DFT results

At the r²SCAN level, copper monofluorophosphate (CuPO3F) in P-1 shows a formation energy of -2.0 eV/atom.

According to r²SCAN with HSE06 band edges, F_Se in Mg2OSe in Pmmn (at the defect's most favorable μ limit) has a formation energy E_f of the defect with charge +1 for a Fermi level at the top of the valence band of -1.20 eV, a formation energy E_f of the defect with charge 0 for a Fermi level at the top of the valence band of 1.80 eV and a formation energy E_f of the defect with charge -1 for a Fermi level at the top of the valence band of 4.96 eV.

According to r²SCAN with HSE06 band edges, interstitial P in GaAl4P5 in Imm2 has a number of unpaired spins in charge state +1 of 0.00, a number of unpaired spins in charge state 0 of 1 and a number of unpaired spins in charge state -1 of 0.00.

At the r²SCAN+rVV10 level, NaCl-type thorium monoantimonide(110) (ThSb-terminated, with ThSb beneath) shows a mean in-plane tensile surface stress of 1.2 N/m.

According to r²SCAN, a neutral Bi vacancy in Bi2CuO4 in P4/ncc (Bi-rich) has a ΔE_f of 4.3 eV.

At the r²SCAN+rVV10 level, ScPSe2S2(010) in P-1 (Se-terminated, with S beneath) shows an E_surf of 0.2 J/m².

According to r²SCAN with HSE06 band edges, Cl_O in YLa3O6 in R-3 (at (0.03, 0.21, 0.41), Wyckoff 18f) has a zero-phonon line for hole capture in charge state 0 of 4.77 eV, a lattice relaxation energy for hole capture by the 0 charge state of 0.99 eV, an average phonon energy for hole capture in charge state 0 of 44 meV, a S (Huang–Rhys, lower bound) for h⁺ capture at q = 0 of 22.7, a classical activation energy for non-radiative capture of a hole by the defect with charge 0 of 3.60 eV and a vertical emission energy for radiative hole capture by the 0 state of 3.78 eV.

According to r²SCAN, titanium pyrophosphate (TiP2O7) in Pa-3 has an energy above hull (E_hull) of 26 meV atom⁻¹, an E_coh per atom of 5.80 eV/atom and a density of 2.73 g/cc. In the lab, TiP2O7 (cubic, Pa-3) shows a density of 3.106 g/cm³ (x-ray data).